First-principles data

compound & space group & method & remark & excess enthalpy over a mechanical mixture of F-43m ScRhZn$_4$ and F-43m ScRhCd$_4$ [meV atom⁻¹] \\
\hline
Cd1 Rh1 Sc1 Zn3 & R3m & HSE & doubtful: the cell and its end members may not have kept one structure & 35.46 \\